[r2SCAN+rVV10] hexagonal cadmium sulphide, P interstitial (remark: this charge state isn't settled): distance from the P atom to its nearest neighbour, S (charge +3) = 2.16 Å, distance from the P atom to its nearest neighbour, S (charge +1) = 2.11 Å, distance from the P atom to its nearest neighbour, S (charge 0) = 2.08 Å, distance from the P atom to its nearest neighbour, S (charge -1) = 2.13 Å